Q: What does r2SCAN meta-GGA give for MgNiRh₄Ga₂ in P4/mmm, #123?
A: The mean net atomic charge of Mg from Bader analysis is 1.61 e, the mean net atomic charge of Ni from Bader analysis is 0.30 e, the mean net atomic charge of Rh from Bader analysis is -0.74 e and the mean net atomic charge of Ga from Bader analysis is 0.52 e.

Q: What does r2SCAN+rVV10 give for C₂H₁₀Cl₄CuN₂ in P2₁/c, #14?
A: The mean net atomic charge of N from Bader analysis is -1.14 e, the mean net atomic charge of H from Bader analysis is 0.33 e, the mean net atomic charge of Cu from Bader analysis is 1.00 e, the mean net atomic charge of C from Bader analysis is 0.29 e and the mean net atomic charge of Cl from Bader analysis is -0.65 e.

Task: estimate the r2SCAN meta-GGA result for ZnAu2(SO4)4 in Fdd2.
Answer: mean net atomic charge of Zn from Bader analysis 1.58 e, mean net atomic charge of Au from Bader analysis 1.33 e, mean net atomic charge of S from Bader analysis 4.05 e and mean net atomic charge of O from Bader analysis -1.28 e

Q: What does r2SCAN meta-GGA give for Cu₃InSe₄ in I-42m, #121?
A: The mean net atomic charge of Cu from Bader analysis is 0.48 e, the mean net atomic charge of In from Bader analysis is 1.10 e and the mean net atomic charge of Se from Bader analysis is -0.64 e.

Q: What does r2SCAN meta-GGA give for Sc₆PdPt₅ in Cmmm, #65?
A: The mean net atomic charge of Sc from Bader analysis is 1.67 e, the mean net atomic charge of Pd from Bader analysis is -1.25 e and the mean net atomic charge of Pt from Bader analysis is -1.76 e.

Task: estimate the r2SCAN meta-GGA result for V7P4 in C2/m.
Answer: mean net atomic charge of V from Bader analysis 0.92 e and mean net atomic charge of P from Bader analysis -1.61 e

Q: What does r2SCAN meta-GGA give for Ba3Ir4Ga4 in I-43m?
A: The mean net atomic charge of Ba from Bader analysis is 1.21 e, the mean net atomic charge of Ir from Bader analysis is -1.09 e and the mean net atomic charge of Ga from Bader analysis is 0.18 e.

Task: estimate the r2SCAN meta-GGA result for ScTi₂W in P4/mmm, #123.
Answer: mean net atomic charge of Sc from Bader analysis 1.05 e, mean net atomic charge of Ti from Bader analysis 0.46 e and mean net atomic charge of W from Bader analysis -1.97 e

Q: What does r2SCAN meta-GGA give for CsK₂PdF₅ in P4/mbm, #127?
A: The mean net atomic charge of Cs from Bader analysis is 0.90 e, the mean net atomic charge of K from Bader analysis is 0.89 e, the mean net atomic charge of Pd from Bader analysis is 1.04 e and the mean net atomic charge of F from Bader analysis is -0.74 e.

Q: What does r2SCAN meta-GGA give for SrIr₂Ga₉ in P6/mmm, #191?
A: The mean net atomic charge of Sr from Bader analysis is 1.42 e, the mean net atomic charge of Ir from Bader analysis is -1.46 e and the mean net atomic charge of Ga from Bader analysis is 0.17 e.

Q: What does r2SCAN meta-GGA give for Ba₂Zn₂Ga₃ in C2/m, #12?
A: The mean net atomic charge of Ba from Bader analysis is 1.18 e, the mean net atomic charge of Zn from Bader analysis is -0.40 e and the mean net atomic charge of Ga from Bader analysis is -0.52 e.

Task: estimate the r2SCAN+rVV10 result for C16H14N4 in P-1.
Answer: mean net atomic charge of C from Bader analysis 0.23 e, mean net atomic charge of H from Bader analysis 0.12 e and mean net atomic charge of N from Bader analysis -1.34 e

Q: What does r2SCAN+rVV10 give for C₁₃H₆Br₂ClN₂O₃Re in P-1, #2?
A: The mean net atomic charge of Re from Bader analysis is 1.55 e, the mean net atomic charge of C from Bader analysis is 0.36 e, the mean net atomic charge of O from Bader analysis is -1.21 e, the mean net atomic charge of N from Bader analysis is -1.32 e, the mean net atomic charge of H from Bader analysis is 0.12 e and the mean net atomic charge of Br from Bader analysis is -0.01 e.

Q: What does r2SCAN meta-GGA give for NbCo₅Al₄ in P4/mmm, #123?
A: The mean net atomic charge of Nb from Bader analysis is 0.87 e, the mean net atomic charge of Co from Bader analysis is -1.75 e and the mean net atomic charge of Al from Bader analysis is 1.98 e.

Task: estimate the r2SCAN meta-GGA result for DyCo₆Ge₆ in P6/mmm, #191.
Answer: mean net atomic charge of Dy from Bader analysis 1.52 e, mean net atomic charge of Co from Bader analysis -0.14 e and mean net atomic charge of Ge from Bader analysis -0.12 e

Q: What does r2SCAN meta-GGA give for NaCa₃OsO₆ in R-3c, #167?
A: The mean net atomic charge of Na from Bader analysis is 0.85 e, the mean net atomic charge of Ca from Bader analysis is 1.59 e, the mean net atomic charge of Os from Bader analysis is 2.21 e and the mean net atomic charge of O from Bader analysis is -1.31 e.

Task: estimate the r2SCAN meta-GGA result for CrFe₂Ni in I-4m2, #119.
Answer: mean net atomic charge of Cr from Bader analysis 0.62 e, mean net atomic charge of Fe from Bader analysis -0.01 e and mean net atomic charge of Ni from Bader analysis -0.60 e

Q: What does r2SCAN meta-GGA give for Cu6MgO8 in Fm-3m?
A: The mean net atomic charge of Cu from Bader analysis is 1.15 e, the mean net atomic charge of Mg from Bader analysis is 1.77 e and the mean net atomic charge of O from Bader analysis is -1.09 e.

Q: What does r2SCAN+rVV10 give for SrAs2O4 in C2/m?
A: The mean net atomic charge of Sr from Bader analysis is 1.66 e, the mean net atomic charge of As from Bader analysis is 1.74 e and the mean net atomic charge of O from Bader analysis is -1.28 e.

Task: estimate the r2SCAN meta-GGA result for Ag₆TaF₁₂ in R-3, #148.
Answer: mean net atomic charge of Ag from Bader analysis 0.88 e, mean net atomic charge of Ta from Bader analysis 3.27 e and mean net atomic charge of F from Bader analysis -0.71 e

Task: estimate the r2SCAN meta-GGA result for Th₂Zn₁₇ in R-3m, #166.
Answer: mean net atomic charge of Th from Bader analysis 1.59 e and mean net atomic charge of Zn from Bader analysis -0.19 e

Q: What does r2SCAN meta-GGA give for Pd₃Bi₂Se in C2/c, #15?
A: The mean net atomic charge of Pd from Bader analysis is -0.23 e, the mean net atomic charge of Bi from Bader analysis is 0.53 e and the mean net atomic charge of Se from Bader analysis is -0.37 e.

Task: estimate the r2SCAN meta-GGA result for Sc6Ag5Au in Cmmm.
Answer: mean net atomic charge of Sc from Bader analysis 1.57 e, mean net atomic charge of Ag from Bader analysis -1.48 e and mean net atomic charge of Au from Bader analysis -2.03 e

Q: What does r2SCAN meta-GGA give for Li₄RhGeO₆ in C2, #5?
A: The mean net atomic charge of Li from Bader analysis is 0.90 e, the mean net atomic charge of Rh from Bader analysis is 1.56 e, the mean net atomic charge of Ge from Bader analysis is 2.47 e and the mean net atomic charge of O from Bader analysis is -1.27 e.

Q: What does r2SCAN+rVV10 give for C₂₀H₃₆N₂O₄ in P-1, #2?
A: The mean net atomic charge of C from Bader analysis is 0.29 e, the mean net atomic charge of H from Bader analysis is 0.05 e, the mean net atomic charge of O from Bader analysis is -1.25 e and the mean net atomic charge of N from Bader analysis is -1.31 e.

Q: What does r2SCAN meta-GGA give for MnRhTiS₄ in Cm, #8?
A: The mean net atomic charge of Mn from Bader analysis is 1.25 e, the mean net atomic charge of Rh from Bader analysis is 0.49 e, the mean net atomic charge of Ti from Bader analysis is 1.76 e and the mean net atomic charge of S from Bader analysis is -0.88 e.

Q: What does r2SCAN meta-GGA give for Fe₃SnGe in R-3m, #166?
A: The mean net atomic charge of Fe from Bader analysis is 0.12 e, the mean net atomic charge of Sn from Bader analysis is 0.00 e and the mean net atomic charge of Ge from Bader analysis is -0.37 e.

Task: estimate the r2SCAN meta-GGA result for Pt₂AuAl₂ in P4/mbm, #127.
Answer: mean net atomic charge of Pt from Bader analysis -2.03 e, mean net atomic charge of Au from Bader analysis -0.26 e and mean net atomic charge of Al from Bader analysis 2.16 e

Q: What does r2SCAN meta-GGA give for KUO₂S in P4mm, #99?
A: The mean net atomic charge of K from Bader analysis is 0.82 e, the mean net atomic charge of U from Bader analysis is 2.67 e, the mean net atomic charge of O from Bader analysis is -1.16 e and the mean net atomic charge of S from Bader analysis is -1.16 e.

Task: estimate the r2SCAN meta-GGA result for Y₂Cu₅Al₅ in Pmmm, #47.
Answer: mean net atomic charge of Y from Bader analysis 1.67 e, mean net atomic charge of Cu from Bader analysis -1.40 e and mean net atomic charge of Al from Bader analysis 0.74 e

Q: What does r2SCAN+rVV10 give for indium sulfide bromide (InSBr) in P3m1, #156?
A: The mean net atomic charge of In from Bader analysis is 1.44 e, the mean net atomic charge of S from Bader analysis is -0.88 e and the mean net atomic charge of Br from Bader analysis is -0.56 e.

Q: What does r2SCAN meta-GGA give for lithium nitridoferrate(II) (Li₄FeN₂) in P-1, #2?
A: The mean net atomic charge of Li from Bader analysis is 0.86 e, the mean net atomic charge of Fe from Bader analysis is 0.45 e and the mean net atomic charge of N from Bader analysis is -1.95 e.